Calculated properties

Calculations on Cd3Hg2S4Te [Imm2] (+1.5% biaxial strain in the (100) plane) with DFT-PBEsol yield a lowest zone-centre optic mode frequency (negative when imaginary) of 18.99 cm⁻¹.
Calculations on CdO [R3m, #160] (uniaxially strained by +1% along [0001]) with PET-OMat-S+D3(BJ) (machine-learned potential) yield a lowest zone-centre optic mode frequency (negative when imaginary) of 49.80 cm⁻¹.
Calculations on V₂S₅ [P2₁/m, #11] ((001)-plane biaxial strain: +1%, cell clamped out of plane) with rVV10 yield a lowest zone-centre optic mode frequency (negative when imaginary) of 55.75 cm⁻¹.
With PBEsol+D3, we obtain for Zn₂HgSSe₂ [P3m1, #156] a lowest zone-centre optic mode frequency (negative when imaginary) of 10.91 cm⁻¹.
With DFT-HSE06, we obtain for ordered AgIn₀.₅Ga₀.₅Te₂ [I4̄, #82] (under an applied pressure of 4 GPa) a lowest zone-centre optic mode frequency (negative when imaginary) of 20.14 cm⁻¹.
Calculations on B₂PAs [Pmc2₁, #26] with DFT-r2SCAN yield a lowest zone-centre optic mode frequency (negative when imaginary) of 145.9 cm⁻¹.
With PET-OMat-S (machine-learned potential), we obtain for Ca2PdAu [Fm-3m] (+1% biaxial strain in the (110) plane, other dimensions held) a lowest zone-centre optic mode frequency (negative when imaginary) of 42.09 cm⁻¹.
With DFT-r2SCAN, we obtain for Zr₃C₂ [P3̄m1, #164] ((112̄0)-plane biaxial strain: +1.5%, cell clamped out of plane) a lowest zone-centre optic mode frequency (negative when imaginary) of 114.2 cm⁻¹.
With DFT-r2SCAN, we obtain for ZnLi₂SiS₄ [Pmn2₁, #31] a lowest zone-centre optic mode frequency (negative when imaginary) of 76.17 cm⁻¹, a mean high-frequency relative permittivity of 4.333 and a mean long-wavelength refractive index of 2.082.
Calculations on Ti2ZrNi4Sb4 [I-42m] (+4.5% shear strain between [100] and [001]) with PET-OMat-S (machine-learned potential) yield a lowest zone-centre optic mode frequency (negative when imaginary) of 93.21 cm⁻¹.
Calculations on Ag₂SI₄ [I4/m, #87] with MACE-MPA-0 (machine-learned potential) (remark: doubtful: it relaxed to a cell whose proportions differ from the given one's by over 8%) yield a lowest zone-centre optic mode frequency (negative when imaginary) of 31.87 cm⁻¹.
Calculations on GaTa [Cmcm, #63] with PET-MAD-S 1.6 (machine-learned potential) yield a lowest zone-centre optic mode frequency (negative when imaginary) of 59.07 cm⁻¹.
With PET-OMAD-S+D3(BJ) (machine-learned potential), we obtain for ordered In₀.₁₂₅Ga₀.₈₇₅Se₀.₇₅S₀.₂₅ [P3m1, #156] (under an applied pressure of 1 GPa) a lowest zone-centre optic mode frequency (negative when imaginary) of 18.19 cm⁻¹.
With SevenNet-0+D3(BJ) (machine-learned potential), we obtain for In2Ga2Se3Te [Cm] (+1% biaxial strain in the (100) plane) a lowest zone-centre optic mode frequency (negative when imaginary) of 26.68 cm⁻¹.
Calculations on GaAl3N4 [R3m] (at 4 GPa) with DFT-r2SCAN yield a lowest zone-centre optic mode frequency (negative when imaginary) of 131.4 cm⁻¹, a mean κ_lat (T = 300 K) of 148.4 W m⁻¹ K⁻¹, a phonon thermal conductivity κph in the plane normal to c at 300 K of 188.5 W m⁻¹ K⁻¹ and an average κL at 300 K (isotopically pure) of 155.8 W m⁻¹ K⁻¹.
With DFT-PBEsol, we obtain for BeMgSn2Sb4 [I-42m] a lowest zone-centre optic mode frequency (negative when imaginary) of 46.49 cm⁻¹.
Calculations on Au₃Pt [C2/m, #12] (-2.4% equibiaxial strain in (001)) with DFT-PBEsol yield a lowest zone-centre optic mode frequency (negative when imaginary) of 69.72 cm⁻¹.
Calculations on Pb3Ga2O6 [I4/mmm] with SevenNet-0 (machine-learned potential) yield a lowest zone-centre optic mode frequency (negative when imaginary) of -99.79 cm⁻¹.
With DFT-PBEsol, we obtain for Na2PbSnCl6 [R3] (-1% uniaxial strain along [0001]) a lowest zone-centre optic mode frequency (negative when imaginary) of 52.99 cm⁻¹, a mean high-frequency relative permittivity of 3.774, a mean long-wavelength refractive index of 1.943 and an optical birefringence (extraordinary minus ordinary) of -0.007.
With MACE-MPA-0 (machine-learned potential), we obtain for Pd₂CoCr [P4/mmm, #123] a lowest zone-centre optic mode frequency (negative when imaginary) of 111.2 cm⁻¹.
Calculations on InGaPAs [P3m1] (+0.8% biaxial strain in the (10-10) plane) with PET-OMAD-S (machine-learned potential) yield a lowest zone-centre optic mode frequency (negative when imaginary) of 32.28 cm⁻¹.
Calculations on Ca₂YSbO₆ [R3, #146] with DFT-r2SCAN yield a lowest zone-centre optic mode frequency (negative when imaginary) of 160.9 cm⁻¹, a mean high-frequency relative permittivity of 3.642, a mean long-wavelength refractive index of 1.908 and an optical birefringence (extraordinary minus ordinary) of -0.026.
Calculations on orthorhombic perovskite InYO₃ (+3% equibiaxial strain in (001)) with DFT-r2SCAN yield a lowest zone-centre optic mode frequency (negative when imaginary) of 75.23 cm⁻¹.
With N12, we obtain for HgSnS₂ [R3̄m, #166] a lowest zone-centre optic mode frequency (negative when imaginary) of 16.75 cm⁻¹.